Calculated properties

## gaseous SbCl3(PMe3), name: trichloro(trimethylphosphine)antimony
ωB97X-D3(BJ) results
Sb-Cl distance (center to ligand): 2.486 Å
Sb-P distance: 2.524 Å
smallest Cl-Sb-Cl angle: 116 degrees
largest Cl-Sb-Cl angle: 117 degrees
Cl-Sb-P angle: 79 degrees

## gaseous SbCl2(NiPr2), name: dichloro(diisopropylamido)antimony
ωB97X-D3(BJ) results
Sb-Cl distance (center to ligand): 2.346 Å
Sb-N distance: 1.965 Å
Cl-Sb-Cl angle: 94 degrees
smallest Cl-Sb-N angle: 97 degrees
largest Cl-Sb-N angle: 98 degrees